| compound | symmetry | system | method | remark | result |
|---|---|---|---|---|---|
| RbNa2TeH | P4/mmm | - | mBJ | - | computed band gap 3.31 eV |
| SbInS3 | P21/m, #11 | - | PBEsol | - | mean distance from Sb to its 6 nearest neighbours 2.740 Å |
| FeSi2 | Fm-3m | +1% biaxial strain in the (111) plane, other dimensions held | HSE06 | - | lowest optical phonon at the zone centre (negative if imaginary) 258.0 cm⁻¹ |
| RbZnSb | P63/mmc, #194 | - | PET-MAD-S 1.6 (machine-learned potential) | - | volume 33.4 Å³/atom |
| Ag2CaSnS4 | I-42m, #121 | - | PBEsol | without LO-TO splitting | top optical phonon 340 cm-1 |
| LaAu2Sn2 | I4/mmm, #139 | - | HSEsol | - | density of states within about 0.2 eV of the Fermi level 0.222 states/eV per atom |
| BaLaBS4 | C2/m, #12 | - | PBEsol | - | volume 23.5 Å³/atom |
| BeAl2Te3Se | P1, #1 | - | B3LYP+SOC | - | volume 28.7 Å³/atom |
| CdAgGaSe2S | P1 | - | PBEsol | - | energy of formation -0.48 eV/atom |
| InGaZnO4 | R3m, #160 | - | PBEsol | doubtful | static permittivity 11.5 |
| Ta2V2CN | Imm2 | - | r²SCAN+SOC | - | volume 12.5 Å³/atom |
| KAgAsCl6 | C2 | - | MS1 | - | computed band gap 0.00 eV |
| NaAlSTe | I212121, #24 | - | PET-OMAD-S (machine-learned potential) | - | bulk modulus 26 GPa |
| ordered WNi3Mg0.5Zn1.5 | I4mm, #107 | - | PBEsol | - | energy of formation -0.16 eV/atom |
| HgGa2Se2 | R-3m, #166 | - | PBEsol | doubtful | mean electronic relative permittivity 8.522; long-wavelength refractive index (mean over directions) 2.919 |
| Ca6Se3TeS2 | C2/m, #12 | - | r2SCAN | - | lowest optical phonon at the zone centre (negative if imaginary) 74.13 cm⁻¹ |
| Pd2PtIn3 | P-3m1, #164 | - | PET-OMAD-S (machine-learned potential) | - | shear modulus (Hill average) 31.66 GPa; Young's modulus (Hill average) 87.94 GPa; highest zone-centre vibration of the computed cell 155.8 cm⁻¹; energy of mixing from PdIn and PtIn in the Pm-3m structure -9.473 meV/atom; Poisson's ratio (Hill average) 0.389; longitudinal speed of sound in a polycrystal 3.796 km/s |
| wurtzite InSb | - | -4.5% equibiaxial strain in (0001), other strain components zero | PET-OMAD-S (machine-learned potential) | - | energy relative to the unstrained cell 47.54 meV/atom; mean in-plane stress, positive in tension -5.428 GPa |
| In2Ga2AlAs5 | I-4m2 | - | PET-OMat-S (machine-learned potential) | without LO-TO splitting | top optical phonon 347 cm-1 |
| Sr2ZnO3 | Immm, #71 | - | r2SCAN | - | computed band gap 1.45 eV |
| VRh2Ga | Fm-3m | - | PBEsol | - | net moment 0.39 μB/atom |
| SbB3P2As2 | P3m1, #156 | fixed AlB3P2As2 cell | r²SCAN+D3(BJ)-ATM+SOC | - | density of states within about 0.2 eV of the Fermi level 0.319 states/eV per atom |
| Cu3PO4 | P-3m1, #164 | - | rVV10 | - | mean electron mass 0.80 m_e |
| YTiBr2Cl4 | P1, #1 | - | PET-OMat-S+D3(BJ) (machine-learned potential) | - | energy of formation -2.07 eV/atom |
| Hf4C3N | Pm-3m | - | PBEsol | - | electron-phonon coupling constant λ 0.326; electrons' mean free path at 300 K 12.54 nm |
| TiCoAl2 | P4/mmm, #123 | - | PET-OMat-S (machine-learned potential) | - | volume 13.9 Å³/atom |
| AlB4As5 | R3m, #160 | - | HSE06 | - | computed band gap 0.49 eV |
| ordered InSe2.5S0.5 | P1, #1 | +2% strain along the [001] axis, no transverse cell relaxation | HSE06+D3(BJ) | - | lowest optical phonon at the zone centre (negative if imaginary) 37.33 cm⁻¹ |
| Mn2FePb | F-43m, #216 | - | PET-OMat-S (machine-learned potential) | not the ground state; without LO-TO splitting | top optical phonon 222 cm-1 |
| SnGeSi | P-1, #2 | - | HSE06 | - | volume 25.4 Å³/atom |
| Sc2Ga3N5 | Imm2 | - | PBEsol | - | volume 12.5 Å³/atom |
| Sc3Mo | Immm, #71 | - | r²SCAN+SOC | - | computed band gap 0.00 eV |